{"formula": "clean Si-Co-Si trilayer-terminated CoSi2(111)", "case": "Cl atom (bonded to Mo) of intact adsorbed MoO2Cl2, 0.91 nm⁻² coverage", "xc": "r2SCAN+rVV10", "remark": "partly dissociated, with a bond stretched by over 18%", "d_Cl-Mo [angstrom]": 2.34, "height relative to the topmost heavy atom of the surface before adsorption [angstrom]": 3.1}
{"formula": "pristine tungsten (110) substrate", "case": "Cl atom (in ClMoO2; bonded to Mo) of the adsorbed product of the step MoO2Cl2 → MoO2Cl* + Cl*, 0.88 nm⁻² coverage", "xc": "r2SCAN+rVV10", "remark": "the product may have lower forms", "d_Cl-Mo [angstrom]": 2.29, "height relative to the topmost heavy atom of the surface before adsorption [angstrom]": 3.9}
{"formula": "(2×2)-O/Ru(0001) (0.25 ML, hcp hollow)", "case": "Cl atom (bonded to Mo, and to Ru of the surface; one of 2 alike) of intact adsorbed MoO2Cl2, 0.99 nm⁻² coverage", "xc": "r2SCAN+rVV10", "remark": "at best metastable, as a reacted form is lower", "d_Cl-Mo [angstrom]": 2.48, "adsorbate–surface Cl–Ru bond length [angstrom]": 2.43, "height relative to the topmost heavy atom of the surface before adsorption [angstrom]": 1.2}
{"formula": "α-cristobalite SiO2(101) with 4.9 single silanols per nm²", "case": "Cl atom (in Cl3MoO; bonded to Mo; one of 3 alike) of the adsorbed product of the step O-H* + MoOCl4 → O-MoOCl3* + HCl, coverage 0.61 per nm²", "xc": "r2SCAN+rVV10", "remark": "the product may have lower forms", "d_Cl-Mo [angstrom]": 2.32, "height relative to the topmost heavy atom of the surface before adsorption [angstrom]": 2.7}
{"formula": "bare anatase TiO2(101)", "case": "Cl atom (bonded to Mo, and to Ti of the surface) of intact adsorbed MoO2Cl2, coverage 0.86 per nm²", "xc": "r2SCAN+rVV10", "remark": "partly dissociated, with a bond stretched by over 18%", "d_Cl-Mo [angstrom]": 2.70, "adsorbate–surface Cl–Ti bond length [angstrom]": 2.46, "height relative to the topmost heavy atom of the surface before adsorption [angstrom]": 1.7}
{"formula": "amorphous InGaZnO4 with 6.9 OH per nm²", "case": "Cl atom (in ClMoO2; bonded to Mo) of reacted MoO2Cl2 (split into ClMoO2 (on O) and Cl (on Ga)), coverage 0.86 per nm²", "xc": "r2SCAN+rVV10", "remark": "one small patch, and a learned potential made the glass; the surface is metastable, as it has a lower form; other products may be lower", "d_Cl-Mo [angstrom]": 2.27, "height relative to the topmost heavy atom of the surface before adsorption [angstrom]": 2.5}
{"formula": "pristine cobalt (0001) substrate", "case": "Cl atom (in Cl4Mo; bonded to Mo, and to Co of the surface; one of 2 alike) of reacted MoCl5 (split into Cl4Mo (on Co) and Cl (on Co)), 1.19 nm⁻² coverage", "xc": "r2SCAN+rVV10", "remark": "other products may be lower", "d_Cl-Mo [angstrom]": 2.41, "adsorbate–surface Cl–Co bond length [angstrom]": 2.38, "height relative to the topmost heavy atom of the surface before adsorption [angstrom]": 2.5}